DFT results

r2SCAN predicts that ZrCa6O8 (space group Fm-3m, no. 225) has an average Bader volume of Ca of 11.9 Å^3, an average Bader volume of Zr of 9.9 Å^3 and an average Bader volume of O of 16.8 Å^3.

r2SCAN gives Cu2SrS2 (space group Fddd, no. 70) a theoretical min. direct gap of 1.20 eV.

r2SCAN+rVV10 predicts that In2CaAs2 (space group R-3m, no. 166) has a Pugh's ductility index (B/G) of 1.62, a speed of sound (longitudinal) of 4.37 km s⁻¹, a vt of 2.54 km s⁻¹, an average elastic wave velocity vm of 2.82 km s⁻¹, a characteristic Debye temperature Θ of 282 K and an amorphous limit of the lattice thermal conductivity of 0.59 W/(m·K).

r2SCAN+rVV10 gives Cs2Yb2SbP (space group P4mm) a ⟨q_Bader⟩(Cs) of 0.65 e, a ⟨q_Bader⟩(Yb) of 1.30 e, a ⟨q_Bader⟩(Sb) of -1.90 e and a ⟨q_Bader⟩(P) of -1.99 e.

r2SCAN gives Bi2Pd3Sr (space group C2/m, no. 12) a plasma frequency ωp of 3.76 eV, a root-mean-square Fermi velocity of 5.24 ×10⁵ m/s, a product of resistivity and mean free path of 19.4 ×10⁻¹⁶ Ω m², a minimum plasma frequency of 2.84 eV, a highest plasma frequency ωp in any direction of 4.51 eV and a best-axis ρλ of 13.5 ×10⁻¹⁶ Ω m².

r2SCAN predicts that the 121Sb Mössbauer spectrum of Co4La2Ge3Sb (space group P4mm, no. 99) has an antimony isomer shift referenced to InSb of 1.80 mm/s, a Sb quadrupole coupling constant of -7.04 mm/s, a zz component of the Sb electric-field-gradient tensor in its principal axis system of 16.0 ×10²¹ V/m² and an antimony electric field gradient (EFG) asymmetry parameter of 0.06.

r2SCAN predicts that UPb2TeO8 (space group P2_1/c, no. 14) has a number of electrons in occupied 6s states per Pb atom of 1.9, a lead 6s band centre (filled states only, valence band top at zero) of -5.16 eV, a number of electrons in occupied 6p states per Pb atom of 0.9, a lead 6p band centre (filled states only, valence band top at zero) of -2.83 eV, a number of electrons in occupied 6d states per U atom of 1.7 and a uranium 6d band centre (filled states only, valence band top at zero) of -3.70 eV.

HSE06 predicts that TaMnS4 (space group Pmn2_1, no. 31) has a theoretical band gap of 0.00 eV.

r2SCAN+U shifted to the HSE06 gap predicts that V3MgO6 (space group P1, no. 1) has a theoretical onset–gap separation (E_onset − E_gap) of 0.24 eV, a threshold energy for direct absorption of 10 per micrometer of 2.00 eV, a direct contribution to the absorption coefficient at 589 nm of 30 per μm and an ideal solar cell efficiency for a 0.5 μm thick absorber with direct absorption only of 20.0 %.

r2SCAN+U predicts that UCaRbBr6 (space group P-31c, no. 163) has a magnetization of 0.096 T.

r2SCAN predicts that Al4Ga4Ba3 (space group Immm, no. 71) has an average Bader volume of Ba of 28.1 Å^3, an average Bader volume of Ga of 31.6 Å^3 and an average Bader volume of Al of 19.7 Å^3.

r2SCAN with spin–orbit coupling gives NaMgAlS3O12 (space group R3c, no. 161) a valence-band spin splitting of 0.00 meV and a spin-orbit-induced spin splitting in the conduction band of 0.00 meV.

r2SCAN+rVV10 predicts that NbK3Br2Cl6 (space group C2/m, no. 12) has a number of electrons in occupied 3p states per K atom of 6.0, a potassium 3p band centre (filled states only, valence band top at zero) of -12.17 eV, a number of electrons in occupied 4d states per Nb atom of 3.4, a number of electrons in occupied 4p states per Br atom of 5.8, a bromine 4p band centre (filled states only, valence band top at zero) of -0.30 eV and a number of electrons in occupied 3p states per Cl atom of 5.4.

HSE06 gives CaLa3Rh4O12 (space group Pm) a theoretical bandgap Eg for a single spin orientation of 1.93 eV.

r2SCAN+rVV10 predicts that BiCaLi (space group P-62m, no. 189) has a conduction-band effective mass of 0.24 m₀.

r2SCAN gives ZnMoZrHf (space group P4mm, no. 99) a N(EF) of 0.86 per eV per atom.

r2SCAN gives SrTl2F8 (space group C2/m, no. 12) an effective mass of electrons at an angle of 3° to [10−1] of 0.40 m₀, an electron m* (∥ b) of 0.48 m₀ and an effective mass of electrons at an angle of 24° to [101] of 0.50 m₀.

r2SCAN predicts that CaV2Ir2 (space group I4/mmm) has a nearest-neighbour V–Ir distance of 2.46 Å and a nearest-neighbour Ca–Ir distance of 3.26 Å.

r2SCAN gives AuAgMg (space group Imm2, no. 44) a mean atomic volume of 17.6 Å³ per atom.

r2SCAN+rVV10 predicts that NpOI (space group P4/nmm, no. 129) has a mn* parallel to the (001) plane of 6.2 m₀.

r2SCAN predicts that Hf4CN3 (space group R-3m, no. 166) has a ⟨q_Bader⟩(Hf) of 2.05 e, a ⟨q_Bader⟩(C) of -2.23 e and a ⟨q_Bader⟩(N) of -1.99 e.

r2SCAN gives Sn2Al4Sr3 (space group P-62m, no. 189) a ⟨q_Bader⟩(Sr) of 1.29 e, a ⟨q_Bader⟩(Al) of -0.20 e and a ⟨q_Bader⟩(Sn) of -1.53 e.

r2SCAN gives HgYbK2F6 (space group C2, no. 5) a current spin polarisation P of 76 %.

r2SCAN gives AuCu6Si2 (space group C2/m, no. 12) (remark: metallic, and in good metals electrons carry most of the heat) a Pugh's ductility index (B/G) of 3.24, a speed of sound (longitudinal) of 4.70 km s⁻¹, a vt of 2.20 km s⁻¹, an average elastic wave velocity vm of 2.47 km s⁻¹, a characteristic Debye temperature Θ of 313 K and an amorphous limit of the lattice thermal conductivity of 0.91 W/(m·K).

r2SCAN+rVV10 predicts that FrCrTe2 (space group R3m) has a mean atomic volume of 32.9 Å³ per atom.

r2SCAN+rVV10 predicts that ClO2RuF6 (space group P2/c, no. 13) has a ΔEf of -1.34 eV atom⁻¹.

r2SCAN predicts that Al8Ag3La3 (space group Immm, no. 71) has a CIELAB lightness of 82, a color coordinate a* of -2, a CIELAB b* of -1 and a CIELAB chroma C* of 2.

HSE06 predicts that C14H10N2O4S (space group P-1, no. 2) has a theoretical min. direct gap of 3.04 eV and a theoretical band gap in the presence of spin-orbit coupling of 3.04 eV.

r2SCAN predicts that NpScAcO6 (space group P-31c, no. 163) has a nearest-neighbour Np–O distance of 2.06 Å, a nearest-neighbour Sc–O distance of 2.11 Å and a nearest-neighbour Ac–O distance of 2.55 Å.

r2SCAN gives MoZrHf2 (space group P4/mmm, no. 123) a theoretical band gap in the presence of spin-orbit coupling of 0.00 eV.

r2SCAN predicts that In3Ir2Ca2Ge (space group Cm, no. 8) has an elastic constant C11 of 101 GPa, an elastic constant C12 of 51.7 GPa, an elastic constant C13 of 45.8 GPa, an elastic constant C22 of 141 GPa, an elastic constant C23 of 87.3 GPa and an elastic constant C33 of 107 GPa.

r2SCAN gives Ni3Si (space group Pm-3m) a plasma frequency ωp of 1.96 eV, a root-mean-square Fermi velocity of 1.66 ×10⁵ m/s and a product of resistivity and mean free path of 24.1 ×10⁻¹⁶ Ω m².